DFT results

HSE12s gives a (100) slab of Ba1 O4 (#15) (4.9 Å thick film) a theoretical minimum vertical band gap of 0.905 eV.

HSE06 hybrid DFT predicts that the (100) surface of AgNbSe3 (Cmcm) (3.5 Å film) has a theoretical minimum vertical band gap of 1.441 eV.

HSE12 gives a (001) slab of P1 Rh1 Se1 (#198) (11.6 Å thick film) a theoretical minimum vertical band gap of 0.982 eV.

HSE06+D3 predicts that a sheet of In4S2Se3Te (Pm) (2 layers) has a theoretical minimum vertical band gap of 0.895 eV.

HSE06 hybrid DFT gives K2PdTe2 (Immm) a theoretical minimum vertical band gap of 1.915 eV.

r2SCAN meta-GGA predicts that a (010) film of Tl4InI5 (about 10 Å thick) has a theoretical minimum vertical band gap of 2.286 eV.

HLE16 predicts that the (010) surface of KSnH (P21/m) (9.2 Å film) has a theoretical minimum vertical band gap of 0.523 eV.

DFT (PBEsol) predicts that a (100) slab of Al4 In1 P1 Sb4 (#82) (19.2 Å thick film) has a theoretical minimum vertical band gap of 0.796 eV.

HISS gives a sheet of CaSb2O4 (C2/m) (2 layers) a theoretical minimum vertical band gap of 4.523 eV and a directionally averaged hole effective mass (harmonic mean) of 1.050 m_0.

DFT-LDA gives a (001) slab of F4 Tl2 Zn1 (#139) (6.9 Å thick film) a theoretical minimum vertical band gap of 3.840 eV.

HSE06 hybrid DFT predicts that WMoS2Te2 (Pm) has a theoretical minimum vertical band gap of 1.448 eV.

DFT (PBEsol) gives a (100) slab of Br4 K2 Sn1 (#12) (12.4 Å thick film) a theoretical minimum vertical band gap of 2.897 eV.